r²SCAN on r²SCAN+rVV10 geometries predicts that an In atom (in C2H6In; bonded to 2 C, and to Ge of the surface) of reacted InMe3 (split into C2H6In (on Ge) and CH3 (on Ge)) on 2×1-reconstructed Ge(100) slab with both atoms of every dimer singly H-terminated (areal coverage of 0.78 per square nanometer) (remark: other products may be lower) has a net Bader charge of the indium atom in the ground state of 1.01 e, a Bader charge on core-ionised In, counting the hole's positive charge of 1.22 e and a change in adsorbate Bader electron population from the ground state to the core-hole state (overestimates electron transfer) of 0.52.

r2SCAN gives an In atom inserted into amorphous W39Si23N38 (initially placed in the largest voids and relaxed, averaged over sites) (remark: a learned potential made the glass) a net atomic charge of In at its resting site from Bader analysis of 0.84 e, a Bader volume of In at rest of 17.1 Å³, a m_In at the local minimum of 0 Bohr magnetons and a nearest-neighbour distance from In at its equilibrium position of 2.21 Å.

r2SCAN predicts that In on Si's site in Pd2Si (P-62m) (the lowest of the inequivalent sites) has a Bader charge on In of 0.71 e, an In magnetic moment of 0 Bohr magnetons, a relaxation volume of 9.6 Å³ and a shortest indium-palladium distance of 2.59 Å.